Task: estimate the DFT-r2SCAN result for ZnGaAlO4 [Imma].
Answer: shear modulus G 98 GPa and elastic modulus (E) 253 GPa

Q: What does DFT-r2SCAN give for Pa3AsN4 [Cmcm]?
A: The shear modulus G is 48 GPa and the elastic modulus (E) is 131 GPa.